Simulation summary

Within DFT (PBEsol), trigonal Ba₃NiPd₅ [P3̄m1, no. 164] (compare: mixture) is found to have an electronic band gap from the PBE functional revised for solids (PBEsol) of 0.00 eV.